First-principles data

Bi6SeO12 (space group R-3), interstitial O | HSE | (2+/+) CTL above the VBM 0.76 eV | (2+/+) CTL below the CBM 2.26 eV | (+/0) CTL above the VBM 0.95 eV | (+/0) CTL below the CBM 2.07 eV | (0/−) CTL above the VBM 1.08 eV | (0/−) CTL below the CBM 1.95 eV
orthorhombic Th2Se5 (space group Pbcn, #60), point defect As(Se), Wyckoff position 8d at (0.13, 0.39, 0.12) | DD-RSH-CAM | (0/−) CTL above the VBM 0.00 eV | (0/−) CTL below the CBM 1.27 eV
triclinic Ge7Si25 (space group P1, #1), point defect In(Ge), on the 1a site, fractional coordinates 1.0, 0.99, 0.25 | r2SCAN with HSE06 band edges | (0/−) CTL above the VBM 0.03 eV | (0/−) CTL below the CBM 1.03 eV
1T-HfSe2, point defect Br(Se) | HSE | (+/0) CTL above the VBM 1.16 eV | (+/0) CTL below the CBM 0.01 eV
monoclinic ZrO2 (space group P21/c), C on O's site next to Sr on Zr's site | HSE | (2+/0) CTL above the VBM 3.25 eV | (2+/0) CTL below the CBM 1.96 eV | (0/−) CTL above the VBM 3.28 eV | (0/−) CTL below the CBM 1.93 eV | (−/2−) CTL above the VBM 3.55 eV | (−/2−) CTL below the CBM 1.66 eV
orthorhombic InAl4Sb5 (space group Imm2, #44), point defect Si(Al), Wyckoff 4d, x = 0, y = 0.4, z = 1.0 | r2SCAN+rVV10 with HSE06 band edges | (+/0) CTL above the VBM 1.29 eV | (+/0) CTL below the CBM 0.31 eV | (0/−) CTL above the VBM 1.30 eV | (0/−) CTL below the CBM 0.30 eV
monoclinic MgGa4O7 (space group C2/c, #15), point defect H(i) | DD-RSH-CAM | (+/−) CTL above the VBM 5.95 eV | (+/−) CTL below the CBM 0.54 eV
γ-Ge3N4, point defect Al(Ge), Wyckoff position 16d at (0.5, 0.5, 0.5) | r2SCAN with HSE06 band edges (remark: further charges may be stable) | (0/−) CTL above the VBM 0.39 eV | (0/−) CTL below the CBM 3.05 eV
orthorhombic Mg3MoN4 (space group Pmn2_1, #31), point defect Mo(N), on the 2a site, fractional coordinates 0, 0.83, 0.14 | r2SCAN with HSE06 band edges (remark: further charges may be stable) | (2+/+) CTL above the VBM 2.57 eV | (2+/+) CTL below the CBM 1.69 eV | (+/0) CTL above the VBM 2.92 eV | (+/0) CTL below the CBM 1.33 eV | (0/−) CTL above the VBM 3.53 eV | (0/−) CTL below the CBM 0.72 eV
monoclinic Sr2YAg5S6 (space group C2/m, #12), point defect Mg(Y) | HSE | (0/−) CTL above the VBM 0.06 eV | (0/−) CTL below the CBM 2.23 eV
monoclinic Zn4V2O9 (space group P2_1, #4), point defect Va(O), on the 2a site, fractional coordinates 0.01, 0.18, 0.08 | HSE (remark: further charges may be stable) | (2+/+) CTL above the VBM 2.34 eV | (2+/+) CTL below the CBM 1.66 eV | (+/0) CTL above the VBM 3.86 eV | (+/0) CTL below the CBM 0.13 eV
bixbyite In2O3 (space group Ia-3, #206), point defect Sb(In), on the 8a site, fractional coordinates 0, 0, 0 | HSE (remark: further charges may be stable) | (2+/+) CTL above the VBM 2.50 eV | (2+/+) CTL below the CBM 0.10 eV | (+/0) CTL above the VBM 2.57 eV | (+/0) CTL below the CBM 0.03 eV